GdCdIn2 (space group Cmcm)
functional: r2SCAN
ρ: 8.49 g/cm³
decomposition energy ΔE$_d$ (compound minus competing phases): 44 meV atom⁻¹
E$_{coh}$ per atom: 2.91 eV atom⁻¹
electronic DOS g(E$_F$): 0.43 per eV per atom

B13AsSe14 (space group R3), no spin
functional: r2SCAN+D4
ρ: 4.59 g/cm³